Simulation summary

Rb2NaLuBr6 (I4/m) / r2SCAN+rVV10 / average volume per atom 33.0 Å3/atom
V₂Fe₄ZnSn (P4/mmm, #123) / r²SCAN / site magnetic moment (max.) 2.50 μB / magnetization 0.74 T / unsigned degree of spin polarisation at EF 40 %
CsCd4S4Br (P3m1) / HSE06 / calculated direct gap Eg^dir 2.37 eV / theoretical density 4.60 g cm⁻³ / energy relative to competing phases 81 meV atom⁻¹
Na₂CuAs (Cmcm, #63) / r²SCAN / average volume per atom 20.7 Å3/atom
LaZrSbO₆ (P6₃22, #182) / r²SCAN / average volume per atom 14.6 Å3/atom
Li3CoH6 (R-3) / PBE / theoretical density 1.86 g cm⁻³ / energy relative to competing phases -72 meV atom⁻¹ / cohesive energy of the solid 2.67 eV/atom
OH₂BrCl₃ (Cm, #8) / HSE06 / calculated direct gap Eg^dir 3.47 eV
ZrNi₄Sn (F4̄3m, #216) / r²SCAN / G 70.5 GPa / Young's modulus E 187 GPa
ZnAl2Se4 (I-42m) / HSE06 / calculated direct gap Eg^dir 3.07 eV / theoretical density 4.27 g cm⁻³; vs measured: ZnAl2Se4 (I-4): band gap = 3.5 eV (single crystal, 298 K), density = 4.37 g/cm³ (direct experimental density, not x-ray)
RbSrCd₄ (Imm2, #44) / r²SCAN / theoretical density 5.55 g cm⁻³ / cohesive energy of the solid 1.32 eV/atom / density of states at the Fermi energy 0.74 per eV per atom
InHfTaO₆ (P1̄, #2) / PBE / average volume per atom 12.6 Å3/atom
ZnBe₃Se₄ (I4̄2m, #121) / r2SCAN+rVV10 / formation energy per atom -0.90 eV/atom
In₂ZrF₆ (P3̄m1, #164) / r²SCAN / theoretical density 3.78 g cm⁻³ / energy relative to competing phases 31 meV atom⁻¹ / cohesive energy of the solid 4.80 eV/atom
β-brass (CuZn) (Pm-3m), (211) surface / r²SCAN (remark: perhaps lowered by a distortion) / surface formation energy 1.37 J m-2
RbK3O2 (P42/mcm) / r²SCAN / formation energy per atom -1.13 eV/atom
KMgIr₄ZnAs₂ (P4/mmm, #123), without spin polarization / r²SCAN / formation energy per atom -0.34 eV/atom
La₂NiRuO₆ (R3̄, #148) / r2SCAN+U / site magnetic moment (max.) 1.66 μB / magnetization 0.00 T / energy advantage of parallel spin alignment over the best alternative arrangement -16 meV per magnetic atom
NaCd2InS4 (Cm) / r2SCAN+rVV10 / theoretical density 3.98 g cm⁻³ / energy relative to competing phases 77 meV atom⁻¹ / cohesive energy of the solid 3.22 eV/atom
La₄IrSbSe₂ (I4/mmm, #139) / PBE / magnetic moment 0.00 μB/atom
LiYCdTe₃ (R3m, #160) / HSE06 / calculated band-gap energy 1.46 eV
MnCuH₂ (P4/mmm, #123) / r²SCAN / theoretical density 6.29 g cm⁻³ / cohesive energy of the solid 2.82 eV/atom / density of states at the Fermi energy 0.202 per eV per atom
YAl3C3 (P63/mmc) / HSE06 / calculated direct gap Eg^dir 1.71 eV
ScAl(SH)₂S₂ (P1, #1) / r2SCAN+rVV10 / average volume per atom 19.2 Å3/atom
Sr3Cr10O16 (P21/m) / r2SCAN+U / average volume per atom 12.1 Å3/atom
KBaRuH7 (P-421m) / r²SCAN / average volume per atom 14.2 Å3/atom
Na₂CdS₂ (Ibam, #72) / r²SCAN / theoretical density 3.12 g cm⁻³ / energy relative to competing phases 43 meV atom⁻¹ / cohesive energy of the solid 2.90 eV/atom
MnCrTcO6 (P42nm) / r2SCAN+U / theoretical density 5.57 g cm⁻³ / energy relative to competing phases 31 meV atom⁻¹
TiTa2O6 (C2/m) / r2SCAN+U / site magnetic moment (max.) 0.66 μB / magnetization 0.00 T
BaRhP (P2₁3, #198) / r2SCAN+rVV10 / average volume per atom 22.6 Å3/atom
NaCuF₄ (P2₁/c, #14) / r²SCAN / formation energy per atom -2.15 eV/atom
LaLuSe₃ (Cmcm, #63) / r2SCAN+rVV10 / theoretical density 6.94 g cm⁻³ / energy relative to competing phases -10 meV atom⁻¹ / cohesive energy of the solid 5.63 eV/atom
boron carbide (Cm, #8) / diffusion Monte Carlo on cohesion (with LDA's fixed nodes) / DMC atomization energy per atom 6.50 eV/atom; vs measured: B4C (R-3m): cohesive energy = 3020 kJ/mol